According to r2SCAN+rVV10, an O atom (bonded to C and Ti; accepting an H bond from O; one of 3 alike) of intact adsorbed Ti(OMe)4 on amorphous Al2O3 with 7.2 OH groups/nm² (adsorbed at a surface density of 0.90 × 10¹⁴ per cm²) (remark: one small patch, and a learned potential made the glass; the surface is metastable, as it has a lower form) has a bond distance R(O–C) of 1.42 Å, a bond distance R(O–Ti) of 1.83 Å, a H···A contact length of the accepted hydrogen bond (D = O) of 1.65 Å and a z coordinate relative to the highest non-hydrogen atom of the slab without adsorbate of -0.2 Å.
At the HSE06 on r2SCAN geometries level, an H atom (neighbours Ga at 1.60 Å (which has 3 O); nearest O at 2.62 and 2.77 Å) at an O vacancy holding one H (charge 0; as H on metal; the missing O was bonded to 1 In, 1 Ga and 1 Zn; nearest metals Ga at 1.8 Å, In at 2.0 Å, Zn at 2.5 Å, Zn at 2.8 Å and Ga at 3.6 Å) in InGaZnO4 in the amorphous state (remark: a learned potential made the glass; it may ionize in a larger cell; this form is never the stable one in HSE06) shows a site-projected s spin magnetisation (PAW sphere) of 0.025 electrons.
At the B2GP-PLYP-D3(BJ)//ωB97X-D3(BJ) level, the gas-phase ion-pair formation e⁻ + ZnCl(StBu) → ZnCl⁻ + StBu⁺ (rearranged) + e⁻ (remark: not checked against measurements) shows a thermochemical threshold at 0 K of 7.63 eV.
At the ωB97M-V/SMD//B3LYP-D4 level, the HF-aided reaction of Si(OH)3-N(SiH3)2 (SiN cluster model) with liquid water to break the Si-N bond (extra explicit waters: 3, etchant: 1 M, mechanism: associative) (remark: this method missed its lab check) shows an electronic energy of the pre-reaction complex with respect to the separated reactants of -41.8 kJ/mol, an Eel(TS1, Si-O formation) − Eel(separated reactants) of 4.6 kJ/mol, an electronic energy ΔE of the addition intermediate referenced to the free reactants of -22.3 kJ/mol, an electronic energy of the second transition state (Si–N bond breaking with hydrogen transfer) with respect to the isolated reactants of -15.3 kJ/mol and an E_elec(PC) rel. to isolated reactants of -62.3 kJ/mol.
At the rev-vdW-DF2//r2SCAN+rVV10 level, the reaction O-H* + HfCp(NMe2)3 → O-Hf(C5H5)(NMe2)2* + HNMe2 (HfCp(NMe2)3 = (cyclopentadienyl)tris(dimethylamido)hafnium) at a full inhibitor layer of trimethoxy(propyl)silane (bound by Si(nPr)(OMe)3 + H* → SiC5H13O2* + CH4O; 2.5 per nm²) on amorphous HfO2 with 6.7 OH/nm² (surface cell area 1.19 nm²) (remark: not checked against measurements; from a constrained structure, not a true saddle; one patch of a glass that a learned potential made) shows a TS energy relative to separated reactants of 3.71 eV, a barrier height measured from the adsorbed state of 4.32 eV and a ΔETS = ETS(with inhibitor) − ETS(without inhibitor), best site on each surface of 5.11 eV.
According to harmonic transition-state theory on rev-vdW-DF2, the dissociation of adsorbed Si2H6 into adsorbed SiH3SiH2 and H on O-precovered Mo(110) (10.7 O atoms per nm²) (supercell area of 1.12 nm²) (remark: this method missed its lab check on clean surfaces' barriers; the layer has a lower arrangement that the search missed; the barrier may be too low, as DFT didn't follow the whole path; any barrier to entering the layer is left out) has a log10(sr) at 300 °C, with sr the reactive sticking coefficient without blocking by the layer of 0.0.
According to r2SCAN + a Boltzmann size-effect model, rock-salt zirconium nitride (Fm-3m) ((110) surface orientation, [1-10] transport direction, no grain boundaries, purely diffuse surface scattering) (remark: not checked against measurements; its bulk resistivity comes from a calculation that missed its lab check; the phonons aren't converged) has a ρ_film (5 nm, 295 K) of 22.3 μΩ·cm, a ρ_film (10 nm, 295 K) of 17.9 μΩ·cm and a ρ_film (20 nm, 295 K) of 15.9 μΩ·cm.
At the r2SCAN+rVV10//rev-vdW-DF2 level, Si3H8 adsorbed on the Br-precovered Si-terminated C54-TiSi2(111) surface (8.8 Br/nm²) (supercell area of 1.36 nm²) (remark: the same calculation in rev-vdW-DF2 missed its lab check on clean surfaces; the surface itself rearranges; the layer rearranges into a lower form than its reference; it may split as it lands; the search may have missed a lower arrangement of the layer; may include a further rebuilding of the surface; the layer is metastable) shows an E_ads (negative if bound) of -0.33 eV.